First-principles data

Compound; Symmetry; Method; Volume [Å³/atom]
SmFe2Co3; P6/mmm; r²SCAN; 14.4
KNaCu₄P₂; R3m; HSE06; 24.3
Li₂Mg₄Ni₉P₃; P3̄m1; r²SCAN; 12.3
AsCl₃; P2₁2₁2₁; r2SCAN+rVV10; 27.4
KTaWO₆; Cm; r²SCAN; 13.5
LiMgSbO₄; C2/m; r²SCAN; 11.1
CuAlSi₂N₄; I4̄; r²SCAN; 9.8
HfTaC₂; R3̄m; PBE; 11.8